CuBaPS₄ [I4̄, No. 82], (001)-plane biaxial strain: +3%; HSE06 hybrid DFT; calculated Eg^dir 3.438 eV; elastic strain energy 5.382 meV atom⁻¹; average in-plane stress (tensile positive) 1.181 GPa
Ge3SiC4 [P-6m2]; DFT-LDA; calculated Eg^dir 1.409 eV
C7H6ClNO4S [P-1]; HSE06+D3(BJ); calculated Eg^dir 3.708 eV
XeF2 [I4/mmm]; DFT-LDA; calculated Eg^dir 2.639 eV
Ga4Al2AsSb5 [C2]; r2SCAN meta-GGA; calculated Eg^dir 0.798 eV
ordered InGaS₀.₅Se₂.₅ [Cm, No. 8]; rev-vdW-DF2; calculated Eg^dir 0.277 eV
CaGeSe2 [Fd-3m]; r2SCAN meta-GGA; calculated Eg^dir 2.105 eV
C₆H₉InF₃NO [P2₁/c, No. 14]; DFT-LDA; calculated Eg^dir 3.738 eV